Compound & Symmetry & Method & Formation energy per atom [eV atom⁻¹] \\
\hline
SrRbCsSe₂O₈ & R3m, rhombohedral & r²SCAN+D3(BJ) & -1.73 \\
Sr3MgO & Pm-3m & SevenNet-l3i5 (machine-learned potential) & -1.10 \\
Ga2AlBSb4 & P-42m & PBEsol & 0.10 \\
TaTi3 & I4/mmm & TM & 0.10 \\
AgLaSrSe₃ & Cmcm, orthorhombic & PET-OMAD-S (machine-learned potential) & -1.52 \\
Pd₂CaSrSi₂ & P4mm, tetragonal & PET-OMat-S (machine-learned potential) & -0.65 \\
GaAuSe₂ & P4₂/m, tetragonal & WC & -0.29 \\
Ag₂BeGeSe₄ & I-4, tetragonal & r2SCAN & -0.41 \\
Cd₃SSeTe & Cm, monoclinic & r2SCAN & -0.70 \\
Ba2Pd3Ga & Pmm2 & HSE06 & -0.69 \\
AuCu₃I₄ & P-43m, cubic & PET-OMAD-S+D3(BJ) (machine-learned potential) & -0.22 \\
Mo₃Ta₂Nb & Cmm2, orthorhombic & SevenNet-l3i5 (machine-learned potential) & -0.06 \\
W₂TaSi₆ & C222, orthorhombic & PBEsol & -0.45 \\
TaBaP₂ & R-3m, rhombohedral & r²SCAN+SOC & -0.91 \\
Pb₄MgTe₄Se & C2/m, monoclinic & PET-OMAD-S (machine-learned potential) & -0.49 \\
Ga2GeSe & I-42d & PBEsol+D3(BJ) & -0.24 \\